Simulation summary

At the r2SCAN level, Re_Si in NiSi2 (space group No. 225) shows a Bader charge of Re of -0.19 e, a magnetic moment of Re of 0 μB, a relaxation volume of 0.2 Å³, a shortest Re-Ni distance of 2.55 Å and a shortest Re-Si distance of 2.56 Å. According to r2SCAN, rhenium diffusing by the vacancy mechanism in Si2Zr (space group No. 63) (on Zr's site, paired with a Zr vacancy, axes c < a < b) has a Bader charge of Re (in the lowest state) of -0.42 e, a magnetic moment of Re (in the lowest state) of 0 μB, a relaxation volume (in the lowest state) of -17.9 Å³ and a shortest Re-Si distance (in the lowest state) of 2.55 Å. At the r2SCAN level, an Re atom inserted into amorphous Ni50Zr50 (initially placed in the largest voids and relaxed, averaged over sites) (remark: a learned potential made the glass) shows a Bader charge of Re (at the easiest hop's saddle) of -1.34 e, a Bader volume of Re (at the easiest hop's saddle) of 23.2 Å³, a magnetic moment of Re (at the easiest hop's saddle) of 0 μB and a distance from Re to its nearest atom (at the easiest hop's saddle) of 2.42 Å. According to r2SCAN, Re migration by the vacancy mechanism in Nb4N3 (space group I4/mmm) (on Nb's site, paired with a vacancy of Nb) has a Bader charge of Re (at the transition state) of 0.50 e, a magnetic moment of Re (at the transition state) of 0.4 μB, a relaxation volume (at the transition state) of -3.1 Å³, a shortest Re-N distance (at the transition state) of 2.02 Å and a shortest Re-Nb distance (at the transition state) of 2.55 Å.